First-principles data

Task: estimate the RPBE//r²SCAN+rVV10 result for the reaction O-H* + TiCl4 → O-TiCl3* + HCl (first ligand exchange) on GaAs(110) with full OH coverage of the surface Ga sites and full H coverage of the surface As sites (one per site) (surface cell area 1.35 nm²) (remark: not checked against measurements).
Answer: adsorption energy before reaction (negative if bound) 0.12 eV, reaction energy (from the separated reactants to the separated products) -0.09 eV, reaction energy (from the separated reactants to the separated products, at the best site found) -0.16 eV, reaction energy (from the separated reactants to the adsorbed products, before desorption) -0.08 eV and desorption energy of the gaseous product -0.01 eV

Q: What does RPBE//r²SCAN+rVV10 give for the reaction O-Zr(OtBu)3* + H2O → O-Zr(OH)(OtBu)2* + tBuOH (co-reactant's ligand exchange; following O-H* + Zr(OtBu)4 → O-Zr(OtBu)3* + tBuOH; the grafted Zr is bonded to two O of the surface) on hydroxylated monoclinic ZrO2(-111), with 4.5 bridging OH per nm² (1.33 nm² surface cell) (remark: not checked against measurements)?
A: The adsorption energy before reaction (negative if bound) is -0.49 eV, the reaction energy (from the separated reactants to the separated products) is -1.13 eV, the reaction energy (from the separated reactants to the adsorbed products, before desorption) is -0.07 eV and the desorption energy of the gaseous product is -1.06 eV.

Q: What does r²SCAN+rVV10 give for the reaction SiH(NMe2)3 → SiH(NMe2)2* + NMe2* (dissociative adsorption) on bare siloxane-terminated α-quartz SiO2(0001) (1.44 nm² surface cell) (remark: not checked against measurements)?
A: The adsorption energy before reaction (negative if bound) is -0.49 eV.

Q: What does HSE06-D3(BJ)//r²SCAN+rVV10 give for the reaction InCH3(g) + NH2* → NH(InH(CH3))* (insertion in a surface bond) at a surface In atom on H/InN(0001), with the reaction site excluded from the H coverage (H on 3 of every 4 surface atoms, including a neighbouring In, 1.30 nm² slab cell) (remark: not checked against measurements; the surface rearranged as it relaxed)?
A: The adsorption energy before reaction (negative if bound) is -2.71 eV and the reaction energy (from the separated reactants to the product) is -1.06 eV.

Task: estimate the rev-vdW-DF2//r²SCAN+rVV10 result for the etch step (*Si)3SiBr + HF(g) → (*Si)2SiBrF + *SiH (HF breaking the Si-Si back bond) on (111) surface of silicon with every outermost atom terminated by a single bromine atom (1.15 nm² supercell) (remark: not checked against measurements).
Answer: adsorption energy before reaction (negative if bound) -0.17 eV and reaction energy (from the separated reactants to the product, at the best site found) 0.60 eV

Task: estimate the r²SCAN+rVV10 result for the etch step (*C)2(*CH)CH + CH3(g) → (*C)2(*CH)C• + CH4(g) (CH3• taking H) on H-terminated diamond(100)-(2×1), one H per dimer atom (1.01 nm² supercell) (remark: not checked against measurements).
Answer: adsorption energy before reaction (negative if bound) -0.12 eV, reaction energy (from the separated reactants to the separated products) -0.10 eV, reaction energy (from the separated reactants to the adsorbed products, before desorption) -0.24 eV and desorption energy of the gaseous product 0.14 eV

Q: What does rev-vdW-DF2//r²SCAN+rVV10 give for the etch step *GeF3 + HF(g) → *GeF3-F + H (on 1 O) (HF splitting its H-F bond; once the site has reacted with 3 HF) on bare (110) surface of rutile GeO2 (1.07 nm² supercell) (remark: not checked against measurements; sensitive to the slab's thickness)?
A: The adsorption energy before reaction (negative if bound) is -0.45 eV and the reaction energy (from the separated reactants to the product) is -1.06 eV.

Task: estimate the RPBE//r²SCAN+rVV10 result for the ligand transfer F* + In(CH3)3 → CH3* + InF(CH3)2, which hands CH3 to a top Al atom (originally bonded to 4 F and 2 O) on amorphous AlOF (1.39 nm² cell) (remark: not checked against measurements; one site of one small amorphous model; the starting site has a lower form).
Answer: adsorption energy before reaction (negative if bound) -0.36 eV, reaction energy (from the separated reactants to the separated products) 1.18 eV, reaction energy (from the separated reactants to the adsorbed products, before desorption) 1.00 eV and desorption energy of the gaseous product 0.18 eV

Task: estimate the RPBE//r²SCAN+rVV10 result for the reaction Si-H* + Ti(NMe2)4 → Si-Ti(NMe2)3* + HNMe2 (ligand exchange on a hydrogen-ended surface) on Si0.5Ge0.5(100)-(2×1) slab whose dimer atoms each carry one H (surface cell area 1.22 nm²) (remark: not checked against measurements; one random arrangement of the alloy).
Answer: adsorption energy before reaction (negative if bound) 0.54 eV, reaction energy (from the separated reactants to the separated products) 0.70 eV, reaction energy (from the separated reactants to the adsorbed products, before desorption) 1.41 eV and desorption energy of the gaseous product -0.70 eV

Q: What does HSE06-D3(BJ)//r²SCAN+rVV10 give for the etch step (*N)2(*NH)SiH + HCl(g) → (*N)2(*NH)SiCl + H2(g) (HCl replacing H) on β-Si3N4(0001) with 6.0 Si-H and 6.0 NH per 100 Å² (1.50 nm² supercell) (remark: not checked against measurements)?
A: The adsorption energy before reaction (negative if bound) is -0.36 eV, the reaction energy (from the separated reactants to the separated products) is -0.95 eV, the reaction energy (from the separated reactants to the adsorbed products, before desorption) is -1.03 eV and the desorption energy of the gaseous product is 0.09 eV.

Task: estimate the ωB97M-V//r²SCAN+rVV10 result for the reaction SiH4(g) → SiH3* + H* (dissociative adsorption; SiH3 goes to the N atom and H to the Ga atom) at two top atoms that face each other across a trough (bare Ga and bare N) on clean GaN (10-10) (surface cell area 1.32 nm²) (remark: not checked against measurements).
Answer: adsorption energy before reaction (negative if bound) -0.49 eV and reaction energy (from the separated reactants to the product) -1.93 eV

Task: estimate the rev-vdW-DF2//r²SCAN+rVV10 result for the etch step CF4(g) → CF3 (on 3 Ta) + F (on 3 Ta) (CF4 breaking its C-F bond) on adsorbate-free θ-phase TaN(0001) ending in Ta (surface unit cell of 0.89 nm²) (remark: not checked against measurements; its electronic state is in doubt; the surface is metastable, as it has a lower form).
Answer: adsorption energy before reaction (negative if bound) -0.12 eV and reaction energy (from the separated reactants to the product) -2.86 eV